{"compound": "cadmium zinc oxide CdZn5O6", "space_group": "P3m1, No. 156", "system": "Zn_i^0, vs. pure elements, 36 atoms/cell", "method": "MACE-MPA-0 (machine-learned potential)", "defect formation energy [eV]": 1.67}
{"compound": "gallium aluminum nitride GaAl2N3", "space_group": "P3m1, No. 156", "system": "V_N^0 (next to 1 Al and 3 Ga), vs. pure elements, 24 atoms/cell", "method": "r²SCAN", "remark": "doubtful: it includes the strain energy of another functional's geometry", "defect formation energy [eV]": 4.28}
{"compound": "scandium tantalum nitride ScTaN2", "space_group": "P63/mmc, No. 194", "system": "V_Sc^0, vs. pure elements, 32 atoms/cell", "method": "GGA-PBE", "defect formation energy [eV]": 4.58}
{"compound": "RuO2", "space_group": "P42/mnm", "system": "neutral N interstitial, under +1% of biaxial strain in the (001) plane, 24-atom cell, Ru-rich", "method": "PET-OMAD-S (machine-learned potential)", "defect formation energy [eV]": 3.47}
{"compound": "CdHgSeTe", "space_group": "P3m1, No. 156", "system": "V_Se^0, vs. pure elements, 36 atoms/cell", "method": "GGA-PBEsol", "defect formation energy [eV]": 1.95}
{"compound": "lithium tin tungsten oxide Li2SnWO6", "space_group": "R3, No. 146", "system": "V_W^0, vs. pure elements, 40 atoms/cell", "method": "GGA-PBEsol", "remark": "doubtful", "defect formation energy [eV]": 18.42}
{"compound": "Ga5BAs6", "space_group": "P3m1, No. 156", "system": "Li_i^0, vs. pure elements, 48 atoms/cell", "method": "MACE-MPA-0+D3(BJ) (machine-learned potential)", "defect formation energy [eV]": -0.90}
{"compound": "TiWN", "space_group": "P3m1", "system": "neutral W vacancy, 27-atom cell, from the pure elements", "method": "PW91", "remark": "doubtful: it includes the strain energy of another functional's geometry", "defect formation energy [eV]": 1.70}
{"compound": "gallium niobium oxide GaNbO4", "space_group": "Pmc21, No. 26", "system": "V_Ga^0, vs. pure elements, 24 atoms/cell", "method": "SevenNet-l3i5 (machine-learned potential)", "defect formation energy [eV]": 5.23}
{"compound": "periclase (MgO)", "system": "V_Mg^0, 54-atom supercell, O-rich conditions", "method": "DFT-LDA", "remark": "doubtful: it includes the strain energy of another functional's geometry", "defect formation energy [eV]": 2.76}
{"compound": "PtSeTe", "space_group": "P3m1", "system": "neutral Se-on-Pt antisite, 27-atom cell, from the pure elements", "method": "rev-vdW-DF2", "defect formation energy [eV]": 1.38}
{"compound": "theta-CuGa2", "system": "Ga_i^0, 24-atom supercell, Ga-rich conditions", "method": "r²SCAN", "remark": "doubtful: it includes the strain energy of another functional's geometry", "defect formation energy [eV]": 1.75}
{"compound": "titanium platinum selenide TiPtSe4", "space_group": "P-3m1, No. 164", "system": "V_Ti^0, vs. pure elements, 36 atoms/cell", "method": "PBE+D3(BJ)", "defect formation energy [eV]": 5.36}
{"compound": "TaMoS2Se2", "space_group": "P-6m2, No. 187", "system": "V_Se^0, vs. pure elements, 24 atoms/cell", "method": "PBE+D3(BJ)", "defect formation energy [eV]": 2.54}
{"compound": "WMoGeSi3", "space_group": "Amm2, No. 38", "system": "W_Ge^0, vs. pure elements, 36 atoms/cell", "method": "r²SCAN", "defect formation energy [eV]": 3.21}
{"compound": "indium gallium aluminum arsenide InGa2AlAs4", "space_group": "P3m1, No. 156", "system": "V_As^0 (next to 3 Ga and 1 In), vs. pure elements, 32 atoms/cell", "method": "PBE+D3(BJ)", "remark": "doubtful: it includes the strain energy of another functional's geometry", "defect formation energy [eV]": 2.44}
{"compound": "scandium indium gallium nitride Sc3InGa2N6", "space_group": "Cm, No. 8", "system": "Sc_Ga^0 (site 1 of 2), vs. pure elements, 24 atoms/cell", "method": "MACE-MPA-0 (machine-learned potential)", "defect formation energy [eV]": -3.87}
{"compound": "BaPd2CTe", "space_group": "Pmm2, No. 25", "system": "V_C^0, vs. pure elements, 30 atoms/cell", "method": "PET-OMat-S (machine-learned potential)", "defect formation energy [eV]": -2.19}
{"compound": "Ta4GeC3", "space_group": "P-43m, No. 215", "system": "V_Ge^0, vs. pure elements, 64 atoms/cell", "method": "DFT-LDA", "defect formation energy [eV]": 1.83}
{"compound": "GeSi3", "space_group": "R3m", "system": "neutral Ge interstitial, under +1% of biaxial strain in the (0001) plane ({111} on the underlying cubic axes), 52-atom cell, Si-rich", "method": "PW91", "remark": "doubtful: it includes the strain energy of another functional's geometry", "defect formation energy [eV]": 3.73}
{"compound": "ordered Si0.5Ge2.5N4", "space_group": "Pm, No. 6", "system": "V_N^0 (site 3 of 8), vs. pure elements, 28 atoms/cell", "method": "MACE-MPA-0 (machine-learned potential)", "defect formation energy [eV]": 1.88}
{"compound": "ordered Ge0.25Si0.75O2", "space_group": "Cmmm, No. 65", "system": "V_Si^0 (site 1 of 2), vs. pure elements, 24 atoms/cell", "method": "SevenNet-l3i5 (machine-learned potential)", "defect formation energy [eV]": 14.35}
{"compound": "InGaS2", "space_group": "P-6m2", "system": "neutral Ga vacancy, 32-atom cell, from the pure elements", "method": "PET-OMat-S+D3(BJ) (machine-learned potential)", "defect formation energy [eV]": 2.91}
{"compound": "beta-Si3N4", "space_group": "P63/m, No. 176", "system": "N_i^0, 28-atom supercell, Si-rich conditions", "method": "SevenNet-l3i5 (machine-learned potential)", "defect formation energy [eV]": 6.73}
{"compound": "MgCu2-type SrAl2", "space_group": "Fd-3m", "system": "neutral Al interstitial, 24-atom cell, Al-rich", "method": "PET-OMat-S (machine-learned potential)", "defect formation energy [eV]": 1.56}
{"compound": "Ga", "space_group": "Cmce", "system": "neutral B interstitial, 32-atom cell, from the pure elements", "method": "SevenNet-0 (machine-learned potential)", "remark": "doubtful: it relaxed to a cell whose proportions differ from the given one's by over 8%", "defect formation energy [eV]": 1.81}
{"compound": "Ta2AgAl5", "space_group": "P4/mmm", "system": "neutral Al vacancy (next to 8 Al and 4 Ta), 32-atom cell, from the pure elements", "method": "r²SCAN", "defect formation energy [eV]": 3.06}
{"compound": "cuprostibite (Cu2Sb)", "system": "N_i^0, 24-atom supercell, Sb-rich conditions", "method": "PET-OMAD-S (machine-learned potential)", "defect formation energy [eV]": 2.30}
{"compound": "2H-WSe2", "space_group": "P63/mmc, No. 194", "system": "W_i^0, 24-atom supercell, Se-rich conditions", "method": "GGA-PBE", "remark": "doubtful: it includes the strain energy of another functional's geometry", "defect formation energy [eV]": 7.70}
{"compound": "In5GaN6", "space_group": "P3m1", "system": "neutral N vacancy (site 1 of 6), 36-atom cell, from the pure elements", "method": "PBE+D3", "remark": "doubtful: it includes the strain energy of another functional's geometry", "defect formation energy [eV]": 1.67}
{"compound": "barium titanium niobium oxide Ba2TiNbO6", "space_group": "P4/mmm, No. 123", "system": "H_i^0, vs. pure elements, 30 atoms/cell", "method": "revPBE", "remark": "doubtful: it includes the strain energy of another functional's geometry", "defect formation energy [eV]": 1.76}
{"compound": "ordered BeSe0.75S0.25", "space_group": "P-43m, No. 215", "system": "V_S^0, vs. pure elements, 64 atoms/cell", "method": "r²SCAN", "defect formation energy [eV]": 5.66}